{"formula": "Al₂Ti₆O", "case": "(0001)-oriented film, about 9 Å thick (on the ordered crystal's own axes), with Hf for the outermost Ti", "xc": "PBEsol", "mean nearest-neighbor separation [Å]": 2.269, "thickness t measured between outermost atomic centres [Å]": 7.308, "substituent–host NN distance in the slab [Å]": 2.181}
{"formula": "VRb₂Cl₃F", "sg": "Immm", "case": "(100) surface plane, 4.2 Å film", "xc": "HSE06", "remark": "not the ground state", "mean nearest-neighbor separation [Å]": 2.556, "film thickness measured between the outermost atomic centers [Å]": 2.366, "smallest interatomic separation [Å]": 1.948}
{"formula": "GaCuHfSc", "sg": "F4̄3m", "case": "(110) surface plane, 9.2 Å film", "xc": "r²SCAN", "mean nearest-neighbor separation [Å]": 2.726, "film thickness measured between the outermost atomic centers [Å]": 7.375, "smallest interatomic separation [Å]": 2.600}
{"formula": "AgPt₅Mg₆", "case": "(001)-oriented film, about 14 Å thick ({101} on the underlying tetragonal axes), with In for the outermost Mg", "xc": "PBEsol", "mean nearest-neighbor separation [Å]": 2.713, "thickness t measured between outermost atomic centres [Å]": 12.01, "substituent–host NN distance in the slab [Å]": 2.767}
{"formula": "Hf3Te2", "sg": "I4/mmm", "case": "sheet, 2 layers", "xc": "r2SCAN+D3(BJ)", "mean nearest-neighbor separation [Å]": 2.938, "thickness t measured between outermost atomic centres [Å]": 15.16, "average layer-to-layer distance [Å]": 9.095}
{"formula": "CdBeSe₂", "sg": "I4̄2d", "case": "(110) surface plane, 6.0 Å film", "xc": "HSE06", "mean nearest-neighbor separation [Å]": 2.275, "film thickness measured between the outermost atomic centers [Å]": 4.713, "smallest interatomic separation [Å]": 2.134}
{"formula": "CuPt₅W₄", "sg": "P4/mmm", "case": "(101) surface plane, 10.8 Å film", "xc": "r²SCAN", "mean nearest-neighbor separation [Å]": 2.646, "film thickness measured between the outermost atomic centers [Å]": 10.13, "smallest interatomic separation [Å]": 2.505}
{"formula": "InY₈Se₄", "sg": "I4/m", "case": "(101) surface plane, 7.5 Å film", "xc": "r²SCAN", "mean nearest-neighbor separation [Å]": 2.823, "film thickness measured between the outermost atomic centers [Å]": 6.585, "smallest interatomic separation [Å]": 2.674}
{"formula": "AuLaO", "sg": "R3̄m", "case": "(112̄0) surface plane, 4.1 Å film", "xc": "HSE06", "mean nearest-neighbor separation [Å]": 2.443, "film thickness measured between the outermost atomic centers [Å]": 2.211, "smallest interatomic separation [Å]": 2.216}
{"formula": "RuMoNbC", "sg": "P6̄m2", "case": "(112̄0) surface plane, 4.5 Å film", "xc": "r²SCAN", "mean nearest-neighbor separation [Å]": 2.204, "film thickness measured between the outermost atomic centers [Å]": 3.044, "smallest interatomic separation [Å]": 2.069}
{"formula": "FeCo6Ni5", "sg": "Immm", "case": "(001) surface, 15.5 Å film", "xc": "PBEsol", "mean nearest-neighbor separation [Å]": 2.412, "film thickness measured between the outermost atomic centers [Å]": 13.69, "smallest interatomic separation [Å]": 2.381}
{"formula": "KCrS2", "sg": "P-3m1", "case": "(10-10) surface, 6.2 Å film", "xc": "HSE06", "mean nearest-neighbor separation [Å]": 2.521, "film thickness measured between the outermost atomic centers [Å]": 5.003, "smallest interatomic separation [Å]": 2.338}
{"formula": "PdBaO₃", "sg": "C2/m", "case": "(100) surface plane, 9.7 Å film", "xc": "HSE06", "mean nearest-neighbor separation [Å]": 2.128, "film thickness measured between the outermost atomic centers [Å]": 7.949, "smallest interatomic separation [Å]": 1.979}
{"formula": "FeB-type LaSi", "case": "(001) surface plane, 9.0 Å film", "xc": "r²SCAN", "mean nearest-neighbor separation [Å]": 2.777, "film thickness measured between the outermost atomic centers [Å]": 7.489, "smallest interatomic separation [Å]": 2.461}
{"formula": "La₂SbSe", "sg": "R3̄m", "case": "(112̄0) surface plane, 6.6 Å film", "xc": "r²SCAN", "mean nearest-neighbor separation [Å]": 3.071, "film thickness measured between the outermost atomic centers [Å]": 4.899, "smallest interatomic separation [Å]": 2.982}
{"formula": "AgAu₃", "sg": "I4/mmm", "case": "(100) surface plane, 8.1 Å film", "xc": "r²SCAN", "mean nearest-neighbor separation [Å]": 2.861, "film thickness measured between the outermost atomic centers [Å]": 6.173, "smallest interatomic separation [Å]": 2.850}